First-principles data

At the HSE06 hybrid DFT level, Rh3CoAs4S4 (R3, #146) shows an E_form of -0.8 eV per atom.

According to MACE-MPA-0 (machine-learned potential), Al5In2P5N2 (R3m, #160) has an E_form of -0.4 eV per atom.